DFT results

## amorphous HfO2 with 6.7 OH per nm², reaction Hf(NMe2)4 → HfC8H24N4(H)* (in which the surface's O-H bond parts, with what it took from the surface in brackets; Hf(NMe2)4 = tetrakis(dimethylamido)hafnium) at a full inhibitor layer of isopropanol (bound by iPrOH + OH* → C3H7O* + H2O; 5.0 per nm²), less one molecule per cell,, 1.19 nm² cell, gas at 10 Pa
transition-state theory on optB88-vdW//r2SCAN+rVV10 results
remark: not checked against measurements; one patch of a glass that a learned potential made; with estimated vibrations
Arrhenius parameter Ea for the rate constant from the adsorbed state at 250 °C: 1.00 eV
log10 of the surface reaction rate constant relative to the adsorbed state, k in s⁻¹, T = 250 °C: 0.3
log10 of the forward turnover frequency in s⁻¹ at 250 °C, neglecting the reverse reaction: -9.0